Formula	Case	Theory	Remark	Quadrupole coupling C_Q of ¹⁷O [MHz]	Field-gradient asymmetry η
amorphous InGaZnO4	O atom (bonded to 1 In and 3 Zn; 3.22 Å from the defect) at an O vacancy holding one H (charge -1; as H on metal; the missing O was bonded to 2 In, 1 Ga and 1 Zn; nearest metals Zn at 1.6 Å, Ga at 2.2 Å, In at 2.4 Å, Ga at 3.1 Å and In at 3.3 Å)	r2SCAN	such values missed their lab check; a learned potential made the glass; metals trap two of the electrons, and in HSE06 such forms are almost never as stable as charge +1	2.99	0.85